crystal & space group & system & functional & remark & result \\
\hline
Na$_{3}$NbS$_{2}$Se$_{2}$ & No. 42 & neutral $\mathrm{V_{Nb}}$ defect, 32-atom cell, from the pure elements & r²SCAN & - & defect formation energy 4.89 eV \\
Pd$_{5}$Au$_{7}$ & No. 12 & - & rev-vdW-DF2 & doubtful: it includes the strain energy of another functional's geometry & formation enthalpy -0.06 eV per atom \\
thortveitite-type indium disilicate & - & $\mathrm{Pd_{In}}$ defect, 1 in 6 & GGA-PBEsol & - & ΔE$_{sub}$ 4.56 eV \\
TiMn2Ga5 & I4/mmm & - & HISS & - & density of states N(E) averaged over approximately E$_{F}$ ± 0.2 eV 0.193 states/eV per atom; spin polarization P close to the Fermi level -24.40 %; largest local magnetic moment (spin contribution) 3.666 Bohr magnetons \\
MgBe$_{2}$Se$_{3}$ & No. 9 & - & LDA & doubtful: it includes the strain energy of another functional's geometry & formation enthalpy -0.91 eV per atom \\
Pd$_{2}$Au$_{16}$In$_{9}$ & No. 8 & far pair & r²SCAN+SOC & doubtful: it includes the strain energy of another functional's geometry & pairwise interaction energy ΔE$_{int}$ (positive = repulsive) -0.033 eV \\
Ta$_{2}$Ni$_{3}$Zn & No. 194 & $\mathrm{W_{Ta}}$ defect, 1 in 12 & MACE-MPA-0 (machine-learned potential) & - & ΔE$_{sub}$ 0.28 eV \\
Ca$_{2}$AgAu$_{3}$Ge$_{2}$S$_{8}$ & No. 3 & - & r²SCAN & - & volume 23.6 Å^3/atom \\